First-principles data

Within PBEsol on HSE06 geometries, the mean line of the regular Hf atoms inside the amorphous Hf0.5Zr0.5O2 in a stack of amorphous Hf0.5Zr0.5O2 film on amorphous SiO2 (remark: one small model of the interface; the frozen core made Hf's shifts 21% too large in test molecules) is found to have a standard deviation of per-atom Hf 4f shifts in the initial-state approximation of 0.23 eV.